DFT results

interstitial oxygen near the interface between amorphous HfO$_2$ and the underlying amorphous SiO$_2$ (1.8 Å into the amorphous HfO2 from interface 2, bonded to 4 Hf at charge +2, bonded to 2 Hf + 1 Si at charge -2) was studied in TASK (remark: one site in one model; includes a wider rearrangement of the stack; the defect moves or rebonds away from this site; not converged with the cell's size; its depth differs with its charge; the same calculation in HSE06 missed its lab check), where its U_eff (q = -1) equals 0.08 eV.